Computed values

r2SCAN ΔSCF on r2SCAN+rVV10 geometries run on Ru(0001)-p(2×2)-O (θ = 1/4, hcp sites), S atom (bonded to H and C, and to Ru of the surface; donating an H bond to O) of intact adsorbed BuSH, θ = 0.99 nm⁻² (remark: its lab check passed, but had no case like this) finished: S 2p3/2 core-level binding energy (CLBE, Fermi-level reference, aligned to one measured peak) = 163.32 eV
r2SCAN ΔSCF on r2SCAN+rVV10 geometries run on bare monoclinic HfO2(-111), S atom (in C2H5S; bonded to C, and to Hf of the surface; accepting an H bond from O) of reacted EtSH (split into C2H5S (on Hf) and H (on O)), coverage 0.76 per nm² (remark: its lab check passed, but had no case like this; other products may be lower) finished: BE(S 2p3/2) relative to E_vac of the surface prior to adsorption (single-line experimental calibration) = 166.48 eV
r2SCAN ΔSCF on r2SCAN+rVV10 geometries run on clean Cu(111), S atom (bonded to 2 O, and to Cu of the surface) of intact adsorbed SO2, θ = 1.14 nm⁻² finished: S 2p3/2 core-level binding energy (CLBE, Fermi-level reference, aligned to one measured peak) = 164.00 eV